Simulation summary

## GeBiTe3 in P21/m, sheet, 1 layer
HSE06 hybrid DFT results
calculated band gap: 0.00 eV

## TiV5 in C2/m
HSEsol results
calculated band gap: 0.00 eV

## HfO8RuW2 (010) surface in Cmm2, thickness t = 10.3 Å
DFT (PBEsol) results
calculated band gap: 0.00 eV

## In2O3 in C2/m
PBE0@PBE results
calculated band gap: 3.14 eV
expt.: In2O3 (cubic, Ia-3): band gap = 2.8 eV

## Ni4Zn, (110) film, about 12 Å thick ({210} on the underlying cubic axes), with Cu for the outermost Ni
HSE06 hybrid DFT results
calculated band gap: 0.00 eV

## Cr2V3W3 (010) surface in Immm, thickness t = 8.5 Å
GAM results
calculated band gap: 0.00 eV

## AgBr6MnSnTl in R3
HSE06 hybrid DFT results
calculated band gap: 3.08 eV

## MoCo5 in P-62m
HSE06 hybrid DFT results
calculated band gap: 0.00 eV

## GeIr3Mn3Si2Zr3 in Imm2
r2SCAN meta-GGA results
calculated band gap: 0.95 eV

## AsSbSnZn in I212121
r2SCAN+D3(BJ) results
calculated band gap: 0.00 eV

## ε-NTi2 (110) surface, thickness t = 3.5 Å
HSE06 hybrid DFT results
calculated band gap: 0.00 eV

## Ca2CdO5Sr2 in Cm
HSE06 hybrid DFT results
calculated band gap: 4.11 eV

## As4Ca2CuMn2Ni in I212121
N12 results
calculated band gap: 0.00 eV

## Sc3Cu3Se4S2 in Cm
vdW-DF2 results
calculated band gap: 0.88 eV

## PS4Sr (010) surface in P-1, thickness t = 12.7 Å
HSE12 results
calculated band gap: 3.80 eV

## AcCFN2 (010) surface in P21/m, thickness t = 6.2 Å
HSE06 hybrid DFT results
calculated band gap: 4.45 eV